DFT results

formula, symmetry, theory, softest optical mode frequency at q = 0 in GGA-PBEsol (negative if unstable) [cm⁻¹], highest Γ-point phonon frequency without LO-TO splitting (PBEsol) [cm⁻¹], PBEsol-calculated frequency of the lowest-lying cell-doubling phonon (negative for an unstable mode) [cm⁻¹], "most negative phonon frequency (PBEsol, 0 if no imaginary modes) [cm⁻¹]", PBEsol highest phonon frequency ω_max [cm⁻¹]
Ag2 Li3 Sr1, "P6/mmm, #191", "PBEsol, harmonic", 60, 433, -21, -21, 433
BaSb2, P21/m, "PBEsol, harmonic", 45, 155, -8, -8, 163